HSE run on Na2CdSnS4(100) (I-4, no. 82), 12.9 Å slab finished: computed min. direct gap = 3.003 eV
PET-OMat-S (machine-learned potential) run on MgHgPbGeAs4 (C2, no. 5) finished: E_mix (ref. MgHgPb2As4 and MgHgGe2As4, both I-4) = 0.620 meV atom⁻¹
GGA-PBEsol run on CaPt2ZnSi (P4/nmm, no. 129), neutral Pt-on-Si antisite, supercell of 30 atoms finished: density of electronic states g(E) within roughly 0.4 eV on either side of the Fermi level = 0.425 states/eV per atom
TM run on SrCa3Ge2 (Pmc21) finished: computed min. direct gap = 0.445 eV
r²SCAN run on Cd2Hg2SSe3 (Pm, no. 6), S-site Te, 1-in-4 replacement finished: computed energy of the lowest unoccupied state relative to the highest occupied state = 0.170 eV
GGA-PBEsol run on Ti2CoNiSi2 (Pmc21, no. 26), neutral Ni vacancy, 24-atom host supercell, chemical potentials taken from the elemental phases finished: ΔE_f = 2.7 eV
MACE-MPA-0 (machine-learned potential) run on YInAl2N4 (I-4, no. 82), neutral N vacancy, 40-atom host supercell, chemical potentials taken from the elemental phases finished: ΔE_f = 2.9 eV
mBEEF run on Ag2ZnGeSe4 (I-4) finished: computed largest energy gap near the Fermi level = 0.769 eV, computed energy of the lowest unoccupied state relative to the highest occupied state = 0.769 eV
GGA-PBEsol run on Cr4SnSe8 (F-43m, no. 216), neutral Cr vacancy, supercell of 26 atoms finished: average displacement of first-nearest-neighbor atoms away from the defect site = 0.101 Å, max. displacement of host atoms = 0.286 Å
HSE12s run on Ca5Sb3 (P63/mcm, no. 193), Sb-site Bi, 1-in-12 replacement finished: density of electronic states g(E) within roughly 0.4 eV on either side of the Fermi level = 0.235 states/eV per atom
r²SCAN run on BaCu6As2 (P4/mmm, no. 123), As-site Ge, 1-in-8 replacement finished: density of electronic states g(E) within roughly 0.4 eV on either side of the Fermi level = 0.295 states/eV per atom
BEEF-vdW run on Ag2GeS3(100) (Imm2, no. 44), 7.6 Å slab (remark: doubtful: it includes the strain energy of another functional's geometry) finished: surface energy per unit area = 0.2 J/m^2
WC run on Hf2Ir (I4/mcm, no. 140) finished: density of electronic states g(E) within roughly 0.4 eV on either side of the Fermi level = 0.931 states/eV per atom
DFT-LDA run on Ga3NAs2 (C2221, no. 20) finished: computed energy of the lowest unoccupied state relative to the highest occupied state = 0.125 eV
PBEsol+DMFT run on Mn2ZrWO8 (Cmmm, no. 65) (remark: not the ground state) finished: largest long-lived d-shell local moment in the paramagnetic state = 3.884 Bohr magnetons, instantaneous d-shell moment (maximum over sites) = 3.965 Bohr magnetons
HSE run on MgCu2SiTe4 (Pmn21) finished: formation enthalpy = -0.4 eV atom⁻¹
HSE12s run on Fe2PtPdNi2(101) (P4/mmm, no. 123), 5.1 Å slab (remark: doubtful: the run may have ended in a false, metastable or unconverged electronic or spin state) finished: vacuum work function = 4.3 eV
HSE run on Mg2Zn4Se3Te3 (Cm), neutral Te-on-Se antisite (site 3 of 3), 36-atom cell finished: computed largest energy gap near the Fermi level = 2.237 eV, computed energy of the lowest unoccupied state relative to the highest occupied state = 2.237 eV
r2SCAN+D3(BJ)-ATM run on Ca6Zn5Sn (Immm, no. 71), neutral Zn vacancy (site 2 of 3), 24-atom host supercell, chemical potentials taken from the elemental phases finished: ΔE_f = 0.7 eV
PET-OMAD-S (machine-learned potential) run on CaPdAgSi2 (I-4m2, no. 119) finished: frequency of the lowest Γ-point optical mode (negative values denote imaginary frequencies) = 106.2 cm^-1
HSE run on Ti2WSi2 (P4/mbm), (100) surface, 9.7 Å film finished: vacuum work function = 4.4 eV
HSE run on Sr2Ag4GaSn3 (C222, no. 21) finished: density of electronic states g(E) within roughly 0.4 eV on either side of the Fermi level = 0.415 states/eV per atom
r2SCAN+SOC run on TiSnPtS6 (Cm, no. 8), atomically thin sheet, number of layers: 1 finished: CBM depth below vacuum = 5.3 eV
HSE run on SrRhO6At (P312, no. 149), neutral H in an interstitial position, 27-atom host supercell, chemical potentials taken from the elemental phases (remark: doubtful: it includes the strain energy of another functional's geometry) finished: ΔE_f = 2.6 eV